gallium scandium oxide GaScO3 (space group R3c); r²SCAN; volume: 10.6 Å³/atom
LaRu intermetallic (space group P6_3/mmc); GGA-PBEsol; mean Fermi velocity: 5.737 10⁵ m/s; shear modulus (Hill average): 24.55 GPa; Young's modulus (Hill average): 67.77 GPa; elastic constant C11: 115.3 GPa; elastic constant C12: 77.89 GPa; elastic constant C13: 64.71 GPa
AsGe2PRu4Sr2 (space group Amm2); HSE; volume: 18.6 Å³/atom
calcium indium selenide CaIn2Se4 (space group Fd-3m); r2SCAN+D3(BJ)-ATM; hole mass (harmonic mean over directions): 0.782 m_e
BaF6Si (space group Fm-3m); GGA-PBEsol; shear modulus (Hill average): 17.25 GPa; Young's modulus (Hill average): 46.29 GPa; elastic constant C11: 122.0 GPa; elastic constant C12: 12.23 GPa; elastic constant C44: 5.82 GPa
SSe7SnZr3 (space group P3m1); HSE06+D3(BJ); volume: 23.7 Å³/atom
BaCu2NSi2 (space group Fmmm); r²SCAN; volume: 16.6 Å³/atom
SSiTe (space group I2_12_12_1); r2SCANh (remark: doubtful: it includes the strain energy of another functional's geometry); energy of mixing from SiS2 and SiTe2 in the I-42d structure: 40.16 meV/atom
Sr2Ca intermetallic (space group I4/mmm); GGA-PBEsol; phonon-limited resistivity at 300 K: 29.0 μΩ cm
LaY2Cu intermetallic (space group P4mm); SevenNet-l3i5 (machine-learned potential); elastic constant C44: 13.02 GPa; Poisson's ratio (Hill average): 0.351; longitudinal speed of sound in a polycrystal: 3.368 km/s; transverse speed of sound in a polycrystal: 1.615 km/s; elastic Debye temperature: 176.4 K
calcium copper silicide CaCuSi2 (space group P6_3/mmc); r2SCAN+rVV10; formation energy: -0.28 eV/atom
GeSi (space group P3m1), +3% biaxial strain in the (0001) plane; GGA-PBEsol; lowest optical phonon at the zone centre (negative if imaginary): 56.41 cm⁻¹